Calculated properties

One Ar atom in bond-switching model of amorphous SiO2 at normal density was studied in rev-vdW-DF2 on r2SCAN+rVV10 geometries (remark: not checked against measurements; the glass is a bond-switching model), where its median over 5 cells of the minimum solution energy (relative to the free gas, negative if bound) equals -0.22 eV.